amorphous In-Zn-O with In:Zn = 1:1, nearest metal to an H on metal at an O vacancy holding two H (charge 0); HSE06 on r2SCAN geometries (remark: such values missed their lab check, which had only other elements; a learned potential made the glass; some sites aren't minima in HSE06; some sites include a lasting rearrangement of the glass); mean absolute nuclear quadrupole coupling constant C_Q of indium-115 across 8 sites where that atom is indium 261 MHz; ¹¹⁵In C_Q magnitude (min. of 8 In sites) 108 MHz; highest absolute value of C_Q(¹¹⁵In) across 8 sites occupied by indium 413 MHz; spread (1 s.d.) in the absolute value of the nuclear quadrupole coupling constant C_Q of ¹¹⁵In among 8 sites where the atom is indium 94 MHz
amorphous In-Ga-Zn oxide (In:Ga:Zn = 10:1:1), metal atom (of those within 4 Å) whose 1s level changes most at an O vacancy (charge +2); HSE06 on r2SCAN geometries (remark: such values missed their lab check, which had only other elements; a learned potential made the glass; some sites aren't minima in HSE06; some sites include a lasting rearrangement of the glass); mean absolute nuclear quadrupole coupling constant C_Q of indium-115 across 26 sites where that atom is indium 287 MHz; ¹¹⁵In C_Q magnitude (min. of 26 In sites) 68 MHz; highest absolute value of C_Q(¹¹⁵In) across 26 sites occupied by indium 578 MHz; spread (1 s.d.) in the absolute value of the nuclear quadrupole coupling constant C_Q of ¹¹⁵In among 26 sites where the atom is indium 120 MHz; mean magnitude of the ¹¹⁵In quadrupolar coupling constant C_Q over the 5 sites coordinated by 4 O 414 MHz; mean magnitude of the ¹¹⁵In quadrupolar coupling constant C_Q over the 19 sites coordinated by 5 O 270 MHz